Computed values

B3LYP-D4/C-PCM with no outer waters predicts that aqueous [In(C10H8N2)(H2O)4]³⁺ (octahedral, singlet, ligand bound by 2 ring N; ligand, in any protonation state: 2,2′-bipyridine) has an In–N(ring) distance of 2.215 Å, a shortest bond distance between indium and an aqua ligand of 2.213 Å and a d_max(In–OH2) of 2.235 Å.
B3LYP-D4/C-PCM with no outer waters predicts that [In(C₂H₃N₃)(H₂O)₅]3+ in water (octahedral, singlet, ligand bound by 1 ring N, protonated at ring N; ligand, in any protonation state: 1,2,3-triazole) has an In–N(ring) distance of 2.198 Å, a shortest bond distance between indium and an aqua ligand of 2.202 Å and a d_max(In–OH2) of 2.218 Å.